{"formula": "Ac2NiCoO6", "sg": "R-3", "xc": "r2SCAN+U", "abs(CQ) for Co [MHz]": 122, "highest Co NQR frequency [MHz]": 26.1, "main component Vzz of the EFG tensor at Ac [×10²¹ V/m²]": 3.49, "Ac quadrupolar asymmetry parameter ηQ": 0.00, "main component Vzz of the EFG tensor at O [×10²¹ V/m²]": 11.1, "O quadrupolar asymmetry parameter ηQ": 0.12}